Formula; Space group; System; Functional; Remark; Result
Hf5MnSb2; C2/c, no. 15; -; PBEsol; -; "a 12.14 Å; length of lattice vector b 10.83 Å; unit-cell parameter c 5.481 Å"
Na2Li2TaNb3Te8; Cm, no. 8; -; r2SCAN; doubtful; electron effective mass 0.53 m_e
ordered PtS0.8Se1.2; P-3m1, no. 164; -; HISS; -; "calculated largest gap near E_F 0.639 eV; calculated E_LUMO − E_HOMO 0.639 eV"
FePt3Ga; C2/c; -; r2SCAN; -; "a 4.490 Å; length of lattice vector b 14.85 Å; unit-cell parameter c 4.491 Å; ρ_calc 16.17 g/cc; average distance from each atom to its closest neighbor 2.606 Å; cell angle beta (conventional cell) 102.8 degrees"
Pd3CuZn; Cmcm, no. 63; neutral Zn vacancy, 30-atom cell, from the pure elements; optPBE-vdW; doubtful: it includes the strain energy of another functional's geometry; formation energy E_f 2.1 eV
BaSrNi2Pb6; Amm2; -; SCAN; doubtful: it includes the strain energy of another functional's geometry; formation enthalpy -0.4 eV/atom
(100)-oriented VNiGe surface; P2_1/m, no. 11; 10.9 Å film; LDA; doubtful: it includes the strain energy of another functional's geometry; surface energy σ 2.0 J/m^2
NbVO5; Pnma, no. 62; substitutional C impurity at the O site (site 3 of 4), 1 in 20; r2SCAN; -; "net spin magnetic moment per cell 2 Bohr magnetons; largest local spin magnetic moment μ_spin 0.898 Bohr magnetons"